First-principles data

With HSE, we obtain for the N_{i}[0] defect in Ca3AsP2 [P-62m] (36-atom supercell) a theoretical ε(lowest unoccupied) − ε(highest occupied) of 0.574 eV, a net spin magnetisation per cell of 1 Bohr magnetons and a largest single-site spin moment (m_max) of 0.202 Bohr magnetons.
With MS-B86bl, we obtain for the Sb_{Pb} defect in inverse perovskite Ba3PbO [Pm-3m] (sublattice concentration 1/7) a theoretical ε(lowest unoccupied) − ε(highest occupied) of 0.000 eV.
Calculations on the Br_{S} defect (next to 4 Cd) in Cd4ZnS4Te [I-4m2] (sublattice concentration 1/12) with LDA yield a theoretical ε(lowest unoccupied) − ε(highest occupied) of 0.000 eV.
With HSE06+D3(BJ), we obtain for the Vac_{Mo}[0] defect (site 3 of 4) in Mo4SSe6Te [Pm] (24-atom supercell) (remark: doubtful: the cell, or its vacuum, may be too small for this result) a theoretical ε(lowest unoccupied) − ε(highest occupied) of 0.000 eV.
Calculations on Ag2CdSnSe4 [Pm] with optB88-vdW yield a theoretical ε(lowest unoccupied) − ε(highest occupied) of 0.000 eV.
With HSE, we obtain for a vanadium dopant on a Sn site in Cd2SnSe4 [I-4] (sublattice concentration 1/5) a theoretical ε(lowest unoccupied) − ε(highest occupied) of 1.671 eV, a net spin magnetisation per cell of 1 Bohr magnetons and a largest single-site spin moment (m_max) of 1.144 Bohr magnetons.
With r²SCAN, we obtain for the Re_{Si} defect (site 2 of 3) in open-framework Si (Si24) (sublattice concentration 1/36) a theoretical ε(lowest unoccupied) − ε(highest occupied) of 0.000 eV.
Calculations on the Vac_{Ge}[0] defect (next to 4 Sn) in ordered Si0.5Ge0.2Sn0.3 [Imm2] (30-atom supercell) with HSE yield a theoretical ε(lowest unoccupied) − ε(highest occupied) of 0.000 eV.
With HSE, we obtain for the Sb_{i}[0] defect in In7AlAs3Sb5 [P3m1] (48-atom supercell) a theoretical ε(lowest unoccupied) − ε(highest occupied) of 0.000 eV.
Calculations on the Er_{W} defect in tungstenite (WS2) [P6_3/mmc] (sublattice concentration 1/8) with DSH yield a theoretical ε(lowest unoccupied) − ε(highest occupied) of 0.000 eV.
With HSE, we obtain for the Ag_{Ca} defect in Ca2SnO4 [Pbam] (sublattice concentration 1/8) a theoretical ε(lowest unoccupied) − ε(highest occupied) of 2.038 eV, a net spin magnetisation per cell of 1 Bohr magnetons and a largest single-site spin moment (m_max) of 0.472 Bohr magnetons.
Calculations on the Se_{As} defect (site 7 of 8) in ordered Ga0.875Al0.125As [P3m1] (dopant: Se, 12.5%) with r²SCAN yield a theoretical ε(lowest unoccupied) − ε(highest occupied) of 0.000 eV.
With N12, we obtain for wurtzite InSb [P6_3mc] a theoretical ε(lowest unoccupied) − ε(highest occupied) of 0.000 eV.
Calculations on N substituting for O (site 1 of 4) in CoP2O7 [C2] (1 in 21) with HSE yield a theoretical ε(lowest unoccupied) − ε(highest occupied) of 1.625 eV, a net spin magnetisation per cell of 4 Bohr magnetons and a largest single-site spin moment (m_max) of 0.991 Bohr magnetons.
With HSE, we obtain for the Fe_{Mn} defect in In2MnZnF6 [Fm-3m] (sublattice concentration 1/4) a theoretical ε(lowest unoccupied) − ε(highest occupied) of 3.034 eV, a net spin magnetisation per cell of 19 Bohr magnetons and a largest single-site spin moment (m_max) of 4.641 Bohr magnetons.
With DSH, we obtain for Ge substituting for As (site 3 of 4) in InAl4PAs4 [R3m] (1 in 16) a theoretical ε(lowest unoccupied) − ε(highest occupied) of 0.000 eV.
With GGA-PBEsol, we obtain for the Al_{Zn} defect (site 3 of 3) in ordered Hg0.25Zn0.75Te [R3m] (dopant: Al, 16.7%) a theoretical ε(lowest unoccupied) − ε(highest occupied) of 0.000 eV.
With HSE, we obtain for the N_{O} defect in FrSbO3 [R-3] (sublattice concentration 1/18) a theoretical ε(lowest unoccupied) − ε(highest occupied) of 2.849 eV, a net spin magnetisation per cell of 1 Bohr magnetons and a largest single-site spin moment (m_max) of 0.778 Bohr magnetons.
With r²SCAN, we obtain for the P_{O} defect in MgCdZn2O4 [I-4] (sublattice concentration 1/16) a theoretical ε(lowest unoccupied) − ε(highest occupied) of 0.000 eV.
With HSE, we obtain for La substituting for Ce in KCeS2 [R-3m] (1 in 7) a theoretical ε(lowest unoccupied) − ε(highest occupied) of 2.691 eV, a net spin magnetisation per cell of 6 Bohr magnetons and a largest single-site spin moment (m_max) of 0.980 Bohr magnetons.
Calculations on the Ga_{Cd} defect (3-fold site) in KCd4P3 [R-3m] (sublattice concentration 1/16) with HSE yield a theoretical ε(lowest unoccupied) − ε(highest occupied) of 0.000 eV.
With LDA, we obtain for the Vac_{Ga}[0] defect (site 1 of 2) in Ga3AlP2Sb2 [Amm2] (32-atom supercell) a theoretical ε(lowest unoccupied) − ε(highest occupied) of 0.000 eV.
Calculations on Ge substituting for In (next to 2 As and 2 P) in In3PAsSb [P-4m2] (1 in 12) with HSE yield a theoretical ε(lowest unoccupied) − ε(highest occupied) of 0.000 eV.
Calculations on Pd substituting for Sn in Cu2HgSnTe4 [I-42m] (1 in 4) with HSE (remark: doubtful: a missing or small moment may come from starting with too little spin, or none) yield a theoretical ε(lowest unoccupied) − ε(highest occupied) of 0.000 eV.